r2SCAN predicts that Al₂InP₃ (P3m1) (at 1 gigapascals) has a (V − V_0)/V_0 of -1.176 %.